[HSE06 on r2SCAN geometries] a-InGaZnO4 (low density, 5.53 g/cc), In atom (bonded to 5 O at 2.05 to 2.59 Å), quenched structure 8, no defects (remark: such values missed their lab check, which had only other elements; a learned potential made the glass; the sign means little, as η is near 1): quadrupole coupling C_Q of ¹¹⁵In = -295 MHz